Calculated properties

crystal & space group & system & functional & result \\
\hline
cobalt monogermanide (CoGe) & No. 194 & wurtzite-type initial configuration & HSE12s & density of states within about 0.2 eV of the Fermi energy 0.517 states/eV per atom; Fermi velocity averaged over the Fermi surface 5.558 10⁵ m/s \\
Co3Cu2Pd2Ni & P-4m2 & on the lattice of Co3Pt2Pd2Ni & DFT-r2SCAN & density of states within about 0.2 eV of the Fermi energy 0.939 states/eV per atom; spin polarisation in the vicinity of the Fermi level -68.87 %; largest on-site spin moment 2.137 Bohr magnetons \\